First-principles data

Sc2Cu2Bi (P4/mbm, No. 127)
functional: r²SCAN
formation enthalpy: -0.40 eV per atom

beta-MoB2 (R-3m, No. 166), nitrogen dopant on a boron site (site 2 of 2), 1 in 16
functional: HSE
average DOS within approximately ±0.4 eV of the Fermi level: 0.281 states/eV per atom